First-principles data

tetragonal lead tin tetrafluoride / hybrid DFT (HSE06) / calculated E_gap 4.24 eV; vs experiment: PbSnF4 (fluorite, Fm-3m): band gap 3.5 eV (quenched to room temperature)
BiBa3N (P63/mmc, hexagonal) / r2SCAN+rVV10 / enthalpy of formation -1.09 eV per atom